crystal & symmetry & system & functional & remark & result \\
\hline
Mo2ZrCN2 & I4/mmm & - & PET-OMat-S (machine-learned potential) & - & maximum phonon frequency at Γ (simulation cell) 691.5 cm⁻¹ \\
Rb3ClI2 & Immm & - & r2SCAN & - & maximum phonon frequency at Γ (simulation cell) 115.6 cm⁻¹ \\
Cs3RbTeHI & I4mm & - & r2SCAN & - & maximum phonon frequency at Γ (simulation cell) 632.3 cm⁻¹; E_mix (ref. Cs4TeHI and Rb4TeHI, both I4mm) 19.19 meV per atom \\
Cd2HgSeS2 & #44 & - & HSE06 & - & maximum phonon frequency at Γ (simulation cell) 278.3 cm⁻¹ \\
BeAgAuGeO4 & #82 & - & SevenNet-0 (machine-learned potential) & - & maximum phonon frequency at Γ (simulation cell) 764.1 cm⁻¹ \\
BaMnSO & #11 & (010)-plane biaxial strain: -1% & PET-OMat-S (machine-learned potential) & - & maximum phonon frequency at Γ (simulation cell) 587.6 cm⁻¹; E_strain 1.899 meV per atom; average in-plane stress (tensile positive) -1.391 GPa \\
NbNO & C2/m & - & r2SCAN & - & maximum phonon frequency at Γ (simulation cell) 931.5 cm⁻¹ \\
Zr2VTa & #166 & - & HSE06 & not the ground state; doubtful: the cells may be in different spin or electronic states, so their differences needn't come from the stated change & maximum phonon frequency at Γ (simulation cell) 218.3 cm⁻¹ \\
AlGa2PAs2 & #119 & - & GFN1-xTB (tight binding) & - & maximum phonon frequency at Γ (simulation cell) 352.2 cm⁻¹ \\
Mg2TeSe & #123 & - & r2SCAN & - & maximum phonon frequency at Γ (simulation cell) 241.5 cm⁻¹; E_mix (ref. MgSe and MgTe, both Fm-3m) 58.31 meV per atom \\
RbMgAsBr6 & #149 & - & HSE06 & - & maximum phonon frequency at Γ (simulation cell) 264.5 cm⁻¹ \\
Ag2CaPbCl6 & #146 & - & r2SCAN & - & maximum phonon frequency at Γ (simulation cell) 230.3 cm⁻¹ \\